GGA-PBEsol predicts that ScY4Se4 (I4/m, No. 87) has a lowest optical phonon at the zone centre (negative if imaginary) of 65.49 cm⁻¹.

GGA-PBEsol predicts that Zr4Mg3 (I4/mmm, No. 139) has a lowest optical phonon at the zone centre (negative if imaginary) of 50.04 cm⁻¹.